First-principles data

We ran PBEsol on YCuRh2C (P4/mmm) and found that its K0 is 189 GPa.